Simulation summary

Task: estimate the HSE result for the (11-20) surface of Li2TlAsI6 in R-3 (10.8 Å film).
Answer: surface energy 0.09 J/m²

Task: estimate the HSE result for the (1 1 0) face of CuWTi<sub>2</sub> in P4/mmm, No. 123 (8.9 Å thick) (remark: doubtful: it includes the strain energy of another functional's geometry).
Answer: surface energy 2.35 J/m²

Q: What does AM05 give for the (100) surface of Mn4RhCo3 in I4/mmm (6.1 Å film) (remark: doubtful: it includes the strain energy of another functional's geometry)?
A: The surface energy is 3.00 J/m².

Q: What does r2SCAN+rVV10 give for the (11-20) face of GaInPSb in P3m1, No. 156 (8.4 Å thick) (remark: doubtful: it includes the strain energy of another functional's geometry)?
A: The surface energy is 0.35 J/m².

Q: What does HSE give for the (001) surface of ZnSb2 in P21/c (8.6 Å film)?
A: The surface energy is 0.43 J/m².

Q: What does rMS-RPBEl give for the (11-20) surface of SnZrBr6 in R-3 (10.2 Å film) (remark: doubtful: it includes the strain energy of another functional's geometry)?
A: The surface energy is 0.00 J/m².

Q: What does rMS-RPBEl give for the (1 1 0) face of In<sub>6</sub>P<sub>2</sub>As<sub>3</sub>Sb in P2/m, No. 10 (6.9 Å thick) (remark: doubtful: it includes the strain energy of another functional's geometry)?
A: The surface energy is 0.28 J/m².

Q: What does GGA-PBEsol give for the (1 1 0) face of TaTi<sub>8</sub> in I4/mmm, No. 139 (12.2 Å thick)?
A: The surface energy is 1.79 J/m².

Task: estimate the GGA-PBEsol result for the (0 0 1) face of Al<sub>6</sub>Ag in I4/mmm, No. 139 (13.7 Å thick).
Answer: surface energy 1.24 J/m²

Q: What does r2SCAN+rVV10 give for the (0 0 1) face of MoNbSi in Pnma, No. 62 (16.1 Å thick)?
A: The surface energy is 2.83 J/m².

Q: What does GGA-PBEsol give for the (10-10) face of InRuLa<sub>3</sub> in P6<sub>3</sub>/mmc, No. 194 (6.5 Å thick)?
A: The surface energy is 0.71 J/m².

Task: estimate the PET-MAD-S 1.6 (machine-learned potential) result for the (100) surface of Ag3In in I4/mmm (6.2 Å film).
Answer: surface energy 0.90 J/m²

Q: What does HISS give for the (100) surface of In4GaTe5 in Immm (8.6 Å film) (remark: doubtful: it includes the strain energy of another functional's geometry)?
A: The surface energy is 0.30 J/m².

Q: What does HSE give for the (11-20) face of Al<sub>5</sub>NiPt<sub>3</sub> in P3m1, No. 156 (8.3 Å thick) (remark: doubtful: it includes the strain energy of another functional's geometry)?
A: The surface energy is 1.37 J/m².

Task: estimate the r2SCAN+SOC result for the (1 0 0) face of InMg<sub>2</sub>SrGe in I4mm, No. 107 (4.5 Å thick).
Answer: surface energy 0.84 J/m²

Task: estimate the vdW-DF3-opt2 result for the (11-20) face of Si<sub>4</sub>C in R-3m, No. 166 (5.2 Å thick) (remark: doubtful: it includes the strain energy of another functional's geometry).
Answer: surface energy 1.14 J/m²

Task: estimate the r²SCAN result for the (11-20) face of ZnCaSi in P6<sub>3</sub>/mmc, No. 194 (8.4 Å thick).
Answer: surface energy 1.20 J/m²

Q: What does r²SCAN give for the (001) surface of AlSn4 in Ccce (6.6 Å film) (remark: doubtful: it includes the strain energy of another functional's geometry)?
A: The surface energy is 0.43 J/m².

Task: estimate the r2SCAN+D4 result for the (11-20) face of CsO<sub>3</sub>Br in R3m, No. 160 (12.9 Å thick).
Answer: surface energy 0.27 J/m²

Task: estimate the HSE result for the (1 0 0) face of Sn<sub>3</sub>RuLa in I4mm, No. 107 (4.7 Å thick) (remark: doubtful: it includes the strain energy of another functional's geometry).
Answer: surface energy 0.98 J/m²

Task: estimate the GGA-PBEsol result for the (0 0 1) face of BiZr<sub>8</sub> in I4/mmm, No. 139 (6.3 Å thick).
Answer: surface energy 1.58 J/m²

Task: estimate the HSE result for the (110) surface of CaZnSn in F-43m (7.0 Å film) (remark: doubtful: it includes the strain energy of another functional's geometry).
Answer: surface energy 0.76 J/m²

Q: What does r²SCAN give for the (10-10) face of MoZr<sub>2</sub>B<sub>6</sub> in P6/mmm, No. 191 (9.3 Å thick)?
A: The surface energy is 2.65 J/m².

Q: What does MACE-MPA-0 (machine-learned potential) give for the (10-10) surface of PdNiSn in P-62m (18.4 Å film)?
A: The surface energy is 1.26 J/m².

Task: estimate the HSE12s result for the (1 1 0) face of GaRu<sub>5</sub>Ti<sub>4</sub> in P4/mmm, No. 123 (4.3 Å thick) (remark: doubtful: it includes the strain energy of another functional's geometry).
Answer: surface energy 2.85 J/m²

Task: estimate the GGA-PBEsol result for the (101) surface of Ca2Pd3 in P4/mbm (10.7 Å film).
Answer: surface energy 0.98 J/m²

Task: estimate the PET-MAD-S 1.6 (machine-learned potential) result for the (100) surface of SrMgGaGe2 in I-4m2 (6.5 Å film).
Answer: surface energy 0.92 J/m²

Q: What does r2SCAN+SOC give for the (1 0 0) face of In<sub>3</sub>CuSr in I4mm, No. 107 (9.0 Å thick) (remark: doubtful: it includes the strain energy of another functional's geometry)?
A: The surface energy is 0.77 J/m².

Task: estimate the r²SCAN result for the (110) surface of VMo3 in Fm-3m (6.5 Å film).
Answer: surface energy 3.18 J/m²

Task: estimate the DFT-LDA result for the (1 1 0) face of Ag<sub>4</sub>Zr in I4/m, No. 87 (9.2 Å thick) (remark: doubtful: it includes the strain energy of another functional's geometry).
Answer: surface energy 1.79 J/m²

Task: estimate the HISS result for the (1 1 0) face of magnesium sulfate (MgSO<sub>4</sub>) in I4<sub>1</sub>/amd, No. 141 (4.7 Å thick) (remark: doubtful: it includes the strain energy of another functional's geometry).
Answer: surface energy 0.43 J/m²

Q: What does vdW-DF-cx give for the (0 0 1) face of Al<sub>2</sub>NiLu in Cmcm, No. 63 (16.9 Å thick) (remark: doubtful: it includes the strain energy of another functional's geometry)?
A: The surface energy is 2.10 J/m².